Computed values

Crystal & System & Method & Remark & Result \\
\hline
α-cristobalite SiO2(101) surface with 4.9 single silanol groups per nm² & band of the rock of CH3 bonded to N (the highest in wavenumber of 3 such; 3 modes per cell) at the reacting site after the step O-H* + Mo(NMe2)4 → O-Mo(NMe2)3* + HNMe2, A_cell = 1.6 nm² & r2SCAN+rVV10 & not checked against measurements; the product may have lower forms & infrared intensity (per cell, field normal to the surface) 2.7 km/mol \\
bare Ir(111) surface & band of the Ir-Si stretch of Si bonded to three C and Ir (mixed with the skeletal bend at Si bonded to three C and Ir; one mode per cell) at the reacting site after the step SiHMe3 → SiMe3* + H*, A_cell = 1.0 nm² & rev-vdW-DF2 & not checked against measurements; the product may have lower forms & infrared intensity (per cell, field normal to the surface) 13 km/mol \\
bare TiN(100) & band of the rock of CH3 bonded to Si (the highest in wavenumber of 3 such; 3 modes per cell) at the reacting site after the step SiMe3Cl → SiMe3* + Cl*, 1.2 nm² cell & r2SCAN+rVV10 & not checked against measurements; the product may have lower forms & infrared intensity (per cell, field normal to the surface) 75 km/mol \\
Si0.5Ge0.5(100), with OH on each dimer's Si and H on its Ge, on alternate sides of the row & band of the Si-O stretch of OH bonded to Si (mixed with the bend of OH bonded to Si; motion of the slab's own bonds; one mode per cell) at the reacting site after the step O-H* + Hf(NMe2)4 → O-Hf(NMe2)3* + HNMe2, A_cell = 1.2 nm² & rev-vdW-DF2 & not checked against measurements; one random arrangement of the alloy; the product may have lower forms & infrared intensity (per cell, field normal to the surface) 33 km/mol \\
clean Si(001)-(2×1) surface & band of the wag of BH2 bonded to Si and Sn (one mode per cell) at the reacting site after the step BH3(g) → BH2* + H* (at the two atoms of one dimer (bare Si and bare Sn)), A_cell = 2.4 nm² & rev-vdW-DF2 & not checked against measurements; the product may have lower forms & infrared intensity (per cell, field normal to the surface) 0.1 km/mol \\
amorphous InGaZnO4 with a surface OH density of 6.9 nm⁻² & band of the O-H stretch of weakly hydrogen-bonded OH bonded to Ga and In (one mode per cell) at the reacting site after the step O-H* + O-SiMe2(NMe2)* → (O)2SiMe2* + HNMe2 (earlier: SiMe2(NMe2)2 binds at O-H and loses NMe2 as HNMe2), A_cell = 1.2 nm² & PBEsol & not checked against measurements; one small patch, and a learned potential made the glass; the product may have lower forms & infrared intensity (per cell, field normal to the surface) 29 km/mol \\
hydroxylated α-Al2O3(0001), with 15.3 bridging OH per nm² & band of the O-H stretch of weakly hydrogen-bonded OH bonded to two Al (the lower in wavenumber of 2 such; one mode per cell) at the reacting site before the step O-SiMe3* + AlMe3 → O-AlMe2* + SiMe4 (earlier: SiMe3(NMe2) binds at O-H and loses NMe2 as HNMe2), 1.4 nm² cell & r2SCAN+rVV10 & not checked against measurements & infrared intensity (per cell, field normal to the surface) 14 km/mol \\
Ge(100)-(2×1), with one SH and one H on each dimer, and every SH on the same side of the row & band of the antisymmetric C-H stretch of CH3 bonded to N (the lower in wavenumber of 2 such; 9 modes per cell) at the reacting site after the step S-H* + Hf(NMe2)4 → S-Hf(NMe2)3* + HNMe2, 1.3 nm² cell & PBEsol & not checked against measurements; the product may have lower forms; rough, from few k-points & infrared intensity (per cell, summed over both in-plane directions) 270 km/mol \\
β-Si3N4(0001) with 6.0 NH2 and 6.0 NH per nm² & band of the rock of NH2 bonded to Si (mixed with the bend of CH bonded to two C and Ru; 2 modes per cell) at the reacting site after the step N-H* + RuCp2 → N-Ru(C5H5)* + CpH, 1.5 nm² cell & HSE06-D3(BJ) & not checked against measurements; the product may have lower forms & infrared intensity (per cell, field normal to the surface) 35 km/mol \\
hydroxylated monoclinic HfO2(-111) with terminal and bridging OH densities of 2.3 and 2.3 nm⁻² respectively & band of the Hf-O stretch of O bonded to two Hf and Ru (the lower in wavenumber of 2 such; one mode per cell) at the reacting site after the step O-H* + RuCp2 → O-Ru(C5H5)* + CpH, A_cell = 1.3 nm² & r2SCAN+rVV10 & not checked against measurements; the product may have lower forms; less sure, as it couples to atoms that were held & infrared intensity (per cell, field normal to the surface) 0.1 km/mol \\
bare Mo(110) & band of the skeletal bend at C bonded to three C and Ru (mixed with the rock of CH3 bonded to C; the highest in wavenumber of 3 such; one mode per cell) at the reacting site after the step Ru(dmbd)(CO)3 → Ru(dmbd)(CO)2* + CO* (dmbd = 2,3-dimethylbutadiene), 1.1 nm² cell & rev-vdW-DF2 & not checked against measurements; the product may have lower forms & infrared intensity (per cell, field normal to the surface) 0.0 km/mol \\
ruthenium(0001) carrying a quarter monolayer of oxygen in hcp hollows, (2×2) & band of the skeletal bend at C bonded to three C and Pt (mixed with the skeletal bend at CH bonded to two C and Pt; the higher in wavenumber of 2 such; one mode per cell) at the reacting site after the step Pt(MeCp)Me3 → Pt(MeCp)Me2* + Me*, A_cell = 1.0 nm² & PBEsol & not checked against measurements; the product may have lower forms & infrared intensity (per cell, field normal to the surface) 1.4 km/mol \\
bare Rh(111) surface & band of the Al-C stretch of CH3 bonded to Al (mixed with the rock of CH3 bonded to Al; one mode per cell) at the reacting site after the step AlMe3 → AlMe2* + Me*, A_cell = 1.0 nm² & PBEsol & not checked against measurements; the product may have lower forms & infrared intensity (per cell, field normal to the surface) 27 km/mol \\
hydroxylated (0001) face of La2O3 in the hexagonal phase with an areal density of 10.0 OH per nm² & band of the O-H stretch of OH bonded to three La (2 modes per cell) at the reacting site before the step O-H* + SiMe3(NMe2) → O-SiMe3* + HNMe2, A_cell = 1.2 nm² & PBEsol & not checked against measurements; one of several forms of this termination & infrared intensity (per cell, field normal to the surface) 14 km/mol \\
bare Al(111) & band of the Al-Mo stretch of Mo bonded to three Al, two Cl and two O (mixed with the motion of the slab's own bonds; one mode per cell) at the reacting site after the step MoO2Cl2 → MoO2Cl* + Cl*, 1.1 nm² cell & r2SCAN+rVV10 & not checked against measurements; this method's intensities are noisy here, and weak ones by twofold or more; the product may have lower forms; less sure, as it couples to atoms that were held & infrared intensity (per cell, field normal to the surface) 0.0 km/mol \\
bare Ag(111) surface & band of the rock of CH3 bonded to N (mixed with the antisymmetric N-C stretch of CH3 bonded to N; the 3rd highest in wavenumber of 3 such; one mode per cell) at the reacting site after the step SiMe3(NMe2) → SiMe3* + NMe2*, A_cell = 1.2 nm² & rev-vdW-DF2 & not checked against measurements; the product may have lower forms & infrared intensity (per cell, field normal to the surface) 0.0 km/mol \\